DFT results

With r²SCAN, we obtain for IrSbS (P21/c) an elastic shear modulus of 88.1 GPa, a Young modulus of 220 GPa, a Poisson ratio of 0.25, a density of 9.93 g/cc, a bulk modulus under hydrostatic loading of 147 GPa and a universal anisotropy index A^U of 0.40. As measured, IrSbS (tolovkite, P213) has a density of 10.5 g/cm³ (calculated from X-ray cell).